Computed values

transition-state theory on ωB97M-V//r²SCAN+rVV10 run on amorphous SiO2 with 4.1 OH per nm², reaction Mo(CO)6 → Mo(CO)5* + CO, 1.45 nm² cell, gas at 10 Pa (remark: r2SCAN+rVV10 missed its lab check on sticking probabilities; one patch of a glass that a learned potential made; the slab has a lower form) finished: Arrhenius activation energy of the surface reaction starting from the adsorbed state at 250 °C = 0.98 eV, log10[k(250 °C)/s⁻¹] for the adsorbed precursor state reacting = 3.8, log10 of the back-reaction rate constant in s⁻¹ at 250 °C = 8.9, log10 of the reaction probability at 250 °C = -7.3
GGA-PBEsol run on Al3Ni in Pnma, antisite disorder, long-range order parameter 0.75, where 1 is ordered and 0 random finished: Fermi-level DOS per atom = 0.33 states/(eV atom), E − E_perfect per atom = 0.113 eV per atom